DFT results

When MgSnN2 [#156] is calculated with r2SCAN meta-GGA (remark: without LO-TO splitting), the highest phonon wavenumber at q = 0 (without LO–TO splitting) is 674 cm-1.